compound & symmetry & system & functional & remark & result & measured \\
\hline
Rb3LiMg4Te4Br4 & P-43m, No. 215 & - & DFT-HSE06 & - & calculated direct gap E_g^dir 3.76 eV; calculated E_g (with SOC) 3.51 eV & - \\
lonsdaleite silicon(10-13) & - & - & DFT-r2SCAN & - & E_surf 1.58 J m⁻² & Si (Fd-3m): surface energy 1.24 J/m² \\
Ti3Cu4Sn4(001) & P-42m, No. 111 & - & DFT-r2SCAN & may be polar & E_surf 1.36 J m⁻² & - \\
ZnSiP2 (zinc silicon phosphide) & P-4m2, No. 115 & neutral Zn vacancy & DFT-r2SCAN & unsure & vacancy-induced change in total magnetic moment 0.00 μB & - \\
Pb2Sc4N3 & P-3m1, No. 164 & - & DFT-r2SCAN & - & density ρ 7.00 g/cm3; cohesion energy 5.50 eV atom⁻¹; density of states at the Fermi level 0.371 per eV per atom & - \\
Mg6TiO8(10-1) & C2/m, No. 12 & - & DFT-r2SCAN & - & E_surf 1.11 J m⁻² & - \\
TiVC2 & R-3m & dilute Cu solute & DFT-r2SCAN & - & solution energy of Cu 2.71 eV; solution energy of Cu referenced to its chemical potential at saturation 2.71 eV; volume change per Cu solute atom 9.4 Å3; excess of the dissolution enthalpy at saturation over its element-referenced value 0.00 eV & - \\
Hf4C3As & P63/mmc, No. 194 & - & DFT-r2SCAN & - & density ρ 12.14 g/cm3; energy relative to the most stable decomposition products -1 meV/atom; cohesion energy 7.55 eV atom⁻¹; density of states at the Fermi level 0.20 per eV per atom & - \\
CaNi4O8 & P63/mmc, No. 194 & - & r²SCAN+U+rVV10 & - & calculated direct gap E_g^dir 0.49 eV & - \\
ZrIn2(116) & I41/amd, No. 141 & - & DFT-r2SCAN & - & WF 4.21 eV & - \\
Tl2Hf2O5 & P-1 & (100) surface & DFT-r2SCAN & - & E_surf 0.07 J m⁻² & - \\
B3ON2F & Pnma & - & r²SCAN+rVV10 & - & calculated energy gap 5.52 eV & - \\
MnSnO4 & Pbcn, No. 60 & - & r²SCAN+rVV10 & - & density ρ 6.31 g/cm3; cohesion energy 4.99 eV atom⁻¹ & - \\
Na3NiAg2Sn3(10-10) & P-62m, No. 189 & no spin & DFT-r2SCAN & - & E_surf 0.60 J m⁻² & - \\
Cu6ZnO8 & Fm-3m & - & DFT-r2SCAN & - & density ρ 5.22 g/cm3; energy relative to the most stable decomposition products 46 meV/atom; cohesion energy 3.97 eV atom⁻¹; density of states at the Fermi level 0.20 per eV per atom & - \\
CaBe2Al2N4 & P-3m1 & - & DFT-r2SCAN & - & volume 9.7 Å³ per atom & - \\